Task: estimate the HISS result for a W4Cr5(110) slab (space group I4/mmm) (thickness t = 12.6 Å).
Answer: density of states within about 0.2 eV of the Fermi level 0.500 states/eV per atom

Q: What does r2SCAN+SOC give for a ScAuGa(11-20) slab (space group P6_3/mmc) (thickness t = 8.8 Å)?
A: The density of states within about 0.2 eV of the Fermi level is 0.555 states/eV per atom.

Q: What does LDA give for a (111) film of Ir6Al2B (about 9 Å thick (on the ordered crystal's own axes))?
A: The density of states within about 0.2 eV of the Fermi level is 0.897 states/eV per atom.

Q: What does HSE give for a VWFe2(110) slab (space group P4/mmm) (thickness t = 7.8 Å)?
A: The density of states within about 0.2 eV of the Fermi level is 0.617 states/eV per atom.

Q: What does HISS give for the (110) surface of TaZn8 (space group I4/mmm) (11.6 Å film)?
A: The density of states within about 0.2 eV of the Fermi level is 0.262 states/eV per atom.

Task: estimate the LDA result for a (010) film of TaPd6Cu5 (about 12 Å thick ({110} on the underlying tetragonal axes)).
Answer: density of states within about 0.2 eV of the Fermi level 0.327 states/eV per atom

Task: estimate the HSE result for a Sc6Sb5Se(010) slab (space group C2/m) (thickness t = 12.2 Å).
Answer: density of states within about 0.2 eV of the Fermi level 0.284 states/eV per atom

Task: estimate the HSE result for a FeCo5(10-10) slab (space group P-62m) (thickness t = 3.7 Å) (remark: doubtful: the cells may be in different spin or electronic states, so their differences needn't come from the stated change).
Answer: density of states within about 0.2 eV of the Fermi level 0.120 states/eV per atom, spin polarisation near the Fermi level 50.39 % and largest spin moment on one atom 3.142 μB

Task: estimate the GGA-PBEsol result for a RuNi4Ga5(110) slab (space group P4/mmm) (thickness t = 8.3 Å).
Answer: density of states within about 0.2 eV of the Fermi level 0.609 states/eV per atom

Q: What does mBEEF give for Ni4CuAl3 (space group P4/mmm)?
A: The density of states within about 0.2 eV of the Fermi level is 0.452 states/eV per atom.

Q: What does r2SCAN+D3(BJ)-ATM give for Hf2TiGa2 (space group P4/mbm)?
A: The density of states within about 0.2 eV of the Fermi level is 0.466 states/eV per atom, the spin polarisation near the Fermi level is 12.46 % and the largest spin moment on one atom is 1.184 μB.

Task: estimate the r2SCAN+SOC result for BaCu4P2 (space group R-3m).
Answer: density of states within about 0.2 eV of the Fermi level 0.238 states/eV per atom

Q: What does GGA-PBEsol give for a Ni2CuAl(100) slab (space group I-4m2) (thickness t = 7.1 Å)?
A: The density of states within about 0.2 eV of the Fermi level is 0.742 states/eV per atom.

Task: estimate the OFR2 result for LaPdGaAl (space group R3m).
Answer: density of states within about 0.2 eV of the Fermi level 0.641 states/eV per atom and mean Fermi velocity 3.950 10⁵ m/s

Q: What does BEEF-vdW give for the (110) surface of Ti4Co5Ag (space group P4/mmm) (4.2 Å film)?
A: The density of states within about 0.2 eV of the Fermi level is 1.030 states/eV per atom.

Q: What does r²SCAN give for ScCoPdAl (space group F-43m)?
A: The density of states within about 0.2 eV of the Fermi level is 0.245 states/eV per atom, the mean Fermi velocity is 6.358 10⁵ m/s, the spin polarisation near the Fermi level is 81.54 % and the largest spin moment on one atom is 1.312 μB.